Calculated properties

crystal; space group; system; method; atomic magnetic moment of sulfur [μB]
Ni; Fm-3m; atomic sulfur adsorbed on the (111) surface, unreconstructed, with the A step (close-packed, with a square microfacet), on the vicinal (557) surface with terraces 12.0 Å wide, one S per 7.3 Å of step, with S in the terrace's middle, in an fcc hollow, bonded to 3 Ni of the terrace; r²SCAN+rVV10 on rescaled PBEsol geometries; 0.1